two-atom system of uncharged Ge and Pb in free space, lowest electronic state found, relative to the separate atoms by scalar-relativistic PBE0 (remark: not checked against measurements) -> V(r = 0.35 Å) 9056.2 eV, V(r = 0.4 Å) 6249.0 eV, V(r = 0.45 Å) 4422.0 eV, V(r = 0.5 Å) 3156.6 eV, V(r = 0.6 Å) 1674.2 eV, V(r = 0.7 Å) 958.7 eV
an isolated pair of neutral Nb and La atoms, lowest electronic state found, relative to the separate atoms by scalar-relativistic LDA (remark: not checked against measurements) -> V(r = 1.4 Å) 40.65 eV, V(r = 1.5 Å) 23.52 eV, V(r = 1.6 Å) 12.34 eV, V(r = 1.8 Å) 0.520 eV, V(r = 2 Å) -3.764 eV, V(r = 2.2 Å) -4.734 eV
an isolated pair of neutral O and Zn atoms, lowest electronic state found, relative to the separate atoms by scalar-relativistic LDA (remark: not checked against measurements) -> V(r = 0.125 Å) 11397.8 eV, V(r = 0.15 Å) 8202.4 eV, V(r = 0.2 Å) 4645.5 eV, V(r = 0.25 Å) 2901.3 eV, V(r = 0.3 Å) 1952.6 eV, V(r = 0.35 Å) 1345.6 eV
two-atom system of uncharged K and Ca in free space, lowest electronic state found, relative to the separate atoms by scalar-relativistic MP2 (remark: not checked against measurements) -> V(r = 1.1 Å) 69.52 eV, V(r = 1.2 Å) 49.96 eV, V(r = 1.3 Å) 36.48 eV, V(r = 1.4 Å) 26.88 eV, V(r = 1.5 Å) 20.00 eV, V(r = 1.6 Å) 15.04 eV
two-atom system of uncharged F and Pt in free space, lowest electronic state found, relative to the separate atoms by scalar-relativistic MP2 (remark: not checked against measurements; lacks spin-orbit coupling, which matters here) -> V(r = 0.8 Å) 186.0 eV, V(r = 0.9 Å) 111.3 eV, V(r = 1 Å) 65.95 eV, V(r = 1.1 Å) 37.78 eV, V(r = 1.2 Å) 20.30 eV, V(r = 1.3 Å) 9.629 eV
an isolated pair of neutral Sr atoms, lowest electronic state found, relative to the separate atoms by scalar-relativistic ωB97M-V (remark: not checked against measurements) -> V(r = 0.3 Å) 9124.9 eV, V(r = 0.35 Å) 6098.9 eV, V(r = 0.4 Å) 4253.8 eV, V(r = 0.45 Å) 3104.5 eV, V(r = 0.5 Å) 2267.6 eV, V(r = 0.6 Å) 1224.7 eV
two-atom system of uncharged Na and Co in free space, lowest electronic state found, relative to the separate atoms by scalar-relativistic CCSD(T) (remark: not checked against measurements; less sure, as one determinant describes the pair poorly) -> V(r = 0.3 Å) 2450.4 eV
two-atom system of uncharged Ca and V in free space, lowest electronic state found, relative to the separate atoms by scalar-relativistic ωB97M-V (remark: not checked against measurements) -> V(r = 0.2 Å) 8820.5 eV, V(r = 0.25 Å) 5547.3 eV, V(r = 0.3 Å) 3636.7 eV, V(r = 0.35 Å) 2463.1 eV, V(r = 0.4 Å) 1716.3 eV, V(r = 0.45 Å) 1236.0 eV